Simulation summary

Q: What does r²SCAN+rVV10 give for orthorhombic Br2OTa [Pmmn, #59] (temperature: 300)?
A: The phonon thermal conductivity along the c axis at 300 K from r2SCAN Boltzmann transport calculations is 10.75 W/(m K).

Task: estimate the r²SCAN result for monoclinic O4Ra2Ti [P21/c, #14] (temperature: 300).
Answer: phonon thermal conductivity along the c axis at 300 K from r2SCAN Boltzmann transport calculations 0.73 W/(m K)

Q: What does r²SCAN+rVV10 give for orthorhombic InK2Sb2 [Pnma, #62] (temperature: 300)?
A: The phonon thermal conductivity along the c axis at 300 K from r2SCAN Boltzmann transport calculations is 0.30 W/(m K).

Q: What does r²SCAN+rVV10 give for monoclinic ClH2O2Tm [P21/m, #11]?
A: The phonon thermal conductivity along the c axis at 300 K from r2SCAN Boltzmann transport calculations is 3.29 W/(m K).